DFT results

Crystal & System & Method & Remark & Energy change on moving the solute from its most stable bulk Ir site to the most stable segregation site (negative if bound) [eV] \\
\hline
Zn at the Σ11 [1$\bar{1}$0] symmetric tilt grain boundary with (113) boundary plane in fcc Ir & number of solute atoms per unit GB area = 1.17 nm⁻² & RPBE & the same calculation in r2SCAN missed its lab check & -0.23 \\